DFT results

According to r²SCAN, cubic perovskite RbPbF3 (Pm-3m) has a K/μ of 2.85, a longitudinal sound velocity of 3.56 km s⁻¹, a transverse speed of sound of 1.74 km s⁻¹, a Debye velocity of 1.95 km s⁻¹, a Debye temperature θD of 207 K and a minimum phonon thermal conductivity of 0.50 W/m·K.
At the r²SCAN level, manganese platinum silicide (MnPt5Si) (P4/mmm) (remark: metallic, and in good metals electrons carry most of the heat) shows a K/μ of 2.61, a longitudinal sound velocity of 4.52 km s⁻¹, a transverse speed of sound of 2.27 km s⁻¹, a Debye velocity of 2.55 km s⁻¹, a Debye temperature θD of 306 K and a minimum phonon thermal conductivity of 0.82 W/m·K.